DFT results

near-interface Ga dangling bond with three N back-bonds at SiO<sub>2</sub> on both polar faces of GaN, 0.7 Å into the GaN from interface 1, the Ga face, (0001), of GaN against SiO2, total charge 0, reaction: among the atoms of Ga-H + HF, a step that breaks Ga-O and F-H and forms Ga-F and H-H by r²SCAN (remark: one path at one site in one model; the H2 is bound to the site; an end point may not be fully relaxed; the path dips below its end; not checked against measurements) -> E<sub>final</sub> − [E(isolated neutral passivated site) + E(HF, gas)] -0.88 eV